triclinic Na8Mo2N4SO3 (P1) by DFT-HSE06 (remark: doubtful: the cell and its end members may not have kept one structure) -> energy of mixing from Na4MoN2O2 and Na4MoN2S2 in the P-1 structure 16.67 meV/atom